surface of amorphous InGaZnO4, initially clean, with HF adsorbed at an areal density of 1.7 nm⁻², removal of one surface atom as ZnF2(g), 1.16 nm² surface cell
functional: HSE06//r2SCAN+rVV10
remark: not checked against measurements; a rebuilt layer, which a real surface needn't reach; an upper bound; one patch of a glass that a learned potential made
removal energy at the easiest site found, with any ligands taken from the surface: 4.54 eV

monolayer MoS2, after replacing 5.7 S per nm² by 2 O each, removal of one surface atom as SO2(g), 1.40 nm² cell
functional: HSE06//r2SCAN+rVV10
remark: not checked against measurements; a rebuilt layer, which a real surface needn't reach; an upper bound
removal energy at the easiest site found, with any ligands taken from the surface: 1.88 eV